- Na3Ce2SmS6 (C2/m): r²SCAN (remark: 4f levels left out) calculated direct band gap 0.80 eV
- Ba2Fe2OSe2F2 (I4/mmm): HSE calculated direct band gap 3.17 eV
- Y3In3ZrSe8 (R-3m): HSE calculated direct band gap 0.51 eV, bandgap calculated with spin–orbit coupling (SOC) 0.49 eV, calculated smallest same-k valence-to-conduction gap with SOC 0.49 eV
- CsCu2TaSe4 (Ama2): r2SCAN+rVV10 calculated direct band gap 2.06 eV, bandgap calculated with spin–orbit coupling (SOC) 1.96 eV
- K2UTcO6 (Fm-3m): HSE calculated direct band gap 2.14 eV
- KTl2Co2F7 (C2): r2SCAN+U calculated direct band gap 3.54 eV, bandgap calculated with spin–orbit coupling (SOC) 3.33 eV
- Cs2Mn3I8 (C2/m): r2SCAN+U+rVV10 calculated direct band gap 3.26 eV, bandgap calculated with spin–orbit coupling (SOC) 3.09 eV
- BaSr2Te3 (Immm): HSE calculated direct band gap 2.87 eV, bandgap calculated with spin–orbit coupling (SOC) 2.08 eV, calculated smallest same-k valence-to-conduction gap with SOC 2.71 eV
- C30H32N6O2 (P-1): r2SCAN+rVV10 calculated direct band gap 3.14 eV
- PbInBr2Cl (Cmcm): HSE calculated direct band gap 2.80 eV, bandgap calculated with spin–orbit coupling (SOC) 2.32 eV, calculated smallest same-k valence-to-conduction gap with SOC 2.32 eV
- ZrF4 (Ccce): HSE calculated direct band gap 7.87 eV, bandgap calculated with spin–orbit coupling (SOC) 7.84 eV
- Fr3ICl2 (P-3m1): HSE calculated direct band gap 4.54 eV, bandgap calculated with spin–orbit coupling (SOC) 4.20 eV, calculated smallest same-k valence-to-conduction gap with SOC 4.20 eV